With DFT-PBEsol, we obtain for Hf₄C₃N (#221) an average DOS within approximately ±0.4 eV of the Fermi level of 0.195 states/eV per atom.
With DFT-r2SCAN, we obtain for substitutional As on the Ge site (site 1 of 12) in Ge₃C (#8) (1/36 substitution) a substitutional energy of 1.0 eV.
Calculations on Ag substituting for Cu in HgBa2CuO4 (P4/mmm) (1 in 4) with MACE-MPA-0 (machine-learned potential) yield a substitutional energy of 1.3 eV.
Calculations on a 2D sheet of HfSeTe (#156) (1-layer slab) with DFT-PBE yield a vacuum work function of 4.7 eV.
With DFT (LDA), we obtain for In2GaP3 (P3m1) a length of lattice vector a of 4.023 Å and a lattice constant c of 9.874 Å.
With DFT-PBE, we obtain for a (111) slab of fcc zirconium (t_film = 10.3 Å) an average DOS within approximately ±0.2 eV of the Fermi level of 1.707 states/eV per atom.
With MACE-MPA-0 (machine-learned potential), we obtain for substitutional Sn on the Nb site (site 2 of 2) in ordered Ta₀.₂₅Nb₀.₇₅N (#187) (1/12 substitution) a substitutional energy of 4.9 eV.
Calculations on ordered Cs₀.₅K₀.₅AgO (#71) with AM05 (remark: doubtful) yield a hole effective mass (harmonic mean over directions) of 3.165 m0.
With DFT-PBEsol, we obtain for a (110) slab of thortveitite (scandium disilicate) (#12) (t_film = 5.1 Å) an average nearest-neighbor distance ⟨dNN⟩ of 1.714 Å, an extent of the slab's atomic coordinates along the surface normal of 4.050 Å and a minimum atomic pair distance r_min of 1.637 Å.
With DFT-PBEsol, we obtain for the neutral In self-interstitial in cubic indium arsenide (#216) (32-site supercell, μ_As at the As-rich limit) a formation energy E_f of 3.0 eV.
Calculations on a (001)-oriented film of cobalt monophosphide (CoP) (roughly 11 Å in thickness, outermost P sites occupied by B) with DFT-PBEsol yield a vacuum work function of 4.9 eV.
Calculations on a (010) slab of ordered Ta₀.₅Nb₀.₅Al₃ (#12) (t_film = 5.7 Å) with SevenNet-0 (machine-learned potential) yield a surface energy σ of 1.5 J/m².